{"compound": "β-ZrF4 (100) facet", "system": "reaction Zr* + 4 F* + H2(g) → Zr vacancy + ZrHF3(g) + HF(g) at a top Zr atom (originally bonded to 6 F), surface area of 1.54 nm² per cell", "method": "HSE06-D3(BJ)//r²SCAN+rVV10", "remark": "r2SCAN+rVV10 missed its lab check on which materials etch", "overall reaction energy per atom removed [eV]": 5.16}